Calculated properties

KBaSiP₂ (space group Fmmm) by r²SCAN => theoretical least direct gap 0.88 eV
K2S2O6 (space group P321) by HSE => theoretical least direct gap 7.03 eV
Hg₃CdAs₂I₂ (space group Pmc2₁) by r2SCAN+rVV10 => theoretical least direct gap 0.94 eV
ZrI₂ (space group R3m) by HSE => theoretical least direct gap 1.65 eV; vs experiment: ZrI2 (α (β-MoTe2 type), P21/m): band gap 0.1 eV (approximate, electrical)
BaCuBr₃ (space group Cc) by HSE => theoretical least direct gap 4.14 eV
AgMoO₂(AsO₄) (space group Pnma) by r²SCAN => theoretical least direct gap 2.05 eV
AlWO4 (space group C2/m) by r2SCAN+U => theoretical least direct gap 2.11 eV
NaLaSnSe₄ (space group Pmc2₁) by HSE => theoretical least direct gap 0.68 eV
RaSrMg₂Se₄ (space group Cm) by r2SCAN+rVV10 => theoretical least direct gap 2.91 eV
β-LiGaO₂ by HSE => theoretical least direct gap 5.09 eV, density 4.18 g/cm³, energy above competing phases -100 meV/atom; vs experiment: band gap 5.6 eV (orthorhombic), density 4.19 g/cm³ (orthorhombic, class 2mm)
ordered Mg₀.₅Zn₀.₅Te (space group P-4m2) by HSE => theoretical least direct gap 2.55 eV
Fr₄CdP₂ (space group Pnnm) by HSE => theoretical least direct gap 0.98 eV
Li₄SrN₂ (space group Pmmm) by r²SCAN => theoretical least direct gap 1.40 eV
ordered MnSe₀.₅S₀.₅ (space group P-6m2) by HSE => theoretical least direct gap 2.77 eV
KBCl4 (space group Pnma) by HSE => theoretical least direct gap 7.16 eV
GeCl₂ (space group Pnma) by HSE => theoretical least direct gap 2.91 eV
CaSn2N2 (space group P-3m1) by HSE => theoretical least direct gap 1.90 eV
K3P4N6F4(PF6) (space group R-3) by HSE => theoretical least direct gap 6.49 eV
Na₂ThF₆ (space group P321) by HSE => theoretical least direct gap 9.23 eV
K₂Ga₂As₂O₇ (space group Imm2) by HSE => theoretical least direct gap 4.91 eV
HgIn₂S₂ (space group P-6m2) by r2SCAN+rVV10 => theoretical least direct gap 1.39 eV
Rb₂WO₄ (space group C2/m) by HSE => theoretical least direct gap 6.31 eV
CsHgIBr₂ (space group Pmm2) by HSE => theoretical least direct gap 2.53 eV
RbKO (space group R-3m) by HSE => theoretical least direct gap 3.27 eV